Calculated properties

Au3 cluster on Mo(110), unreacted on the surface | RPBE (remark: the same calculation in r2SCAN+rVV10 missed its lab check) | energy of the heaped or upright form less the flat-lying form 0.94 eV
Au4 cluster adsorbed on clean GaAs(110), unreacted on the surface | DFT (PBEsol) (remark: the same calculation in r2SCAN+rVV10 missed its lab check; the flat form isn't level) | energy of the heaped or upright form less the flat-lying form 0.66 eV
a 6-atom Cu cluster on bare Si(100), with buckled dimers (p(2×2)), unreacted with the surface | r2SCAN+rVV10 (remark: this method missed its lab check; an atom lies within the surface) | energy of the heaped or upright form less the flat-lying form 0.36 eV
supported Ni_3 cluster on bare m-HfO2(-111), unreacted on the surface | rev-vdW-DF2 (remark: the same calculation in r2SCAN+rVV10 missed its lab check; the heaped form may be barely stable, or a saddle) | energy of the heaped or upright form less the flat-lying form 0.12 eV